First-principles data

* Na2ZnSiS4 in Pc: r2SCAN meta-GGA mean distance between the sodium site and the 4 closest atoms 2.772 Å